vdW-DF3-opt1 gives Ga₂GeSe [No. 122] (remark: doubtful: the gap is so narrow that the bands may be inverted) a CBM effective mass of 0.02 m₀.